First-principles data

low-density non-crystalline InGaZnO4 (mass density 5.53 g/cm³), Ga atom (bonded to 4 O; 3.71 Å from the defect) at interstitial H (charge +1; as a hydroxyl; nearest metals Zn at 2.3 Å, Zn at 2.4 Å, In at 2.5 Å, Ga at 2.7 Å and Ga at 3.4 Å)
functional: LAK on r2SCAN geometries
remark: such values missed their lab check; a learned potential made the glass
nuclear quadrupole coupling constant C_Q of ⁷¹Ga: 12.8 MHz